DFT results

## a-InGaZnO (In:Ga:Zn = 4:1:1), O atom (neighbours Ga at 1.83 Å (which has 4 O), In at 2.15 Å (4 O), In at 2.15 Å (5 O); 2.47 Å from the defect) at interstitial H (charge -1; as H on metal; nearest metals In at 1.9 Å, In at 2.0 Å, In at 2.7 Å, In at 2.9 Å and In at 3.5 Å)
HSE06 on r2SCAN geometries results
remark: such values missed their lab check; a learned potential made the glass; usually not the lowest form at this charge
NQCC C_Q for ¹⁷O: 4.07 MHz
quadrupolar asymmetry parameter ηQ: 0.42

## non-crystalline In-Zn oxide of metal composition In:Zn = 5:1, O atom (bonded to 3 In; 3.91 Å from the defect) (the higher in coupling of 2 such) at interstitial H (charge -1; as a hydroxyl; nearest metals In at 2.5 Å, In at 2.6 Å, In at 2.6 Å, In at 2.8 Å and In at 2.9 Å)
LAK on r2SCAN geometries results
remark: such values missed their lab check; a learned potential made the glass; it may ionize in a larger cell; metals trap two of the electrons, and in HSE06 such forms are almost never as stable as charge +1
NQCC C_Q for ¹⁷O: 5.02 MHz

## amorphous Ga2O3, O atom (bonded to 3 Ga; 3.89 Å from the defect) at interstitial H (charge +1; as a hydroxyl; nearest metals Ga at 2.4 Å, Ga at 2.5 Å, Ga at 2.5 Å, Ga at 2.6 Å and Ga at 3.0 Å)
HSE06 on r2SCAN geometries results
remark: such values missed their lab check; a learned potential made the glass
NQCC C_Q for ¹⁷O: 7.25 MHz

## non-crystalline In-Ga oxide of metal composition In:Ga = 1:5, O atom (neighbours Ga at 1.87 Å (which has 3 O), Ga at 1.89 Å (5 O), In at 2.03 Å (5 O); 2.7 Å from the defect) at an O vacancy holding two H (charge 0; as two H on metals; the missing O was bonded to 3 Ga; nearest metals Ga at 1.9 Å, Ga at 1.9 Å, Ga at 2.1 Å, Ga at 3.1 Å and Ga at 3.6 Å)
r2SCAN results
remark: such values missed their lab check; a learned potential made the glass
NQCC C_Q for ¹⁷O: 4.77 MHz
quadrupolar asymmetry parameter ηQ: 0.83

## amorphous In-Ga-Zn oxide (In:Ga:Zn = 1:3:6), O atom (bonded to 3 Zn; 3.86 Å from the defect) at interstitial H (charge +1; as a hydroxyl; nearest metals Zn at 2.5 Å, Zn at 2.5 Å, Zn at 2.6 Å, Ga at 3.1 Å and In at 3.6 Å)
r2SCAN results
remark: such values missed their lab check; a learned potential made the glass; includes a lasting rearrangement of the glass
NQCC C_Q for ¹⁷O: 4.07 MHz
quadrupolar asymmetry parameter ηQ: 0.18

## non-crystalline In-Zn oxide of metal composition In:Zn = 2:1, O atom (bonded to 4 Zn; 2.91 Å from the defect) at interstitial H (charge -1; as H on metal; nearest metals In at 1.8 Å, Zn at 2.2 Å, Zn at 2.5 Å, In at 2.7 Å and In at 3.0 Å)
r2SCAN results
remark: such values missed their lab check; a learned potential made the glass; usually not the lowest form at this charge; includes a lasting rearrangement of the glass
NQCC C_Q for ¹⁷O: -1.64 MHz
quadrupolar asymmetry parameter ηQ: 0.89

## a-InGaZnO (In:Ga:Zn = 1:3:2), O atom (bonded to 1 Ga and 2 Zn; 2.94 Å from the defect) at an O vacancy (charge +2; the missing O was bonded to 1 In, 1 Ga and 2 Zn; nearest metals Ga at 2.0 Å, Zn at 2.1 Å, Zn at 2.5 Å, In at 2.7 Å and Ga at 3.5 Å)
r2SCAN results
remark: such values missed their lab check; a learned potential made the glass; includes a lasting rearrangement of the glass
NQCC C_Q for ¹⁷O: 4.29 MHz
quadrupolar asymmetry parameter ηQ: 0.87

## non-crystalline Ga-Zn oxide of metal composition Ga:Zn = 1:5, O atom (bonded to 1 Ga and 2 Zn; to 1 Ga and 3 Zn without the defect; 3.77 Å from the defect) at interstitial H (charge -1; as a hydroxyl; nearest metals Zn at 2.4 Å, Zn at 2.6 Å, Zn at 2.7 Å, Zn at 2.7 Å and Zn at 2.7 Å)
HSE06 on r2SCAN geometries results
remark: such values missed their lab check; a learned potential made the glass; metals trap two of the electrons, and in HSE06 such forms are almost never as stable as charge +1; includes a lasting rearrangement of the glass
NQCC C_Q for ¹⁷O: 4.44 MHz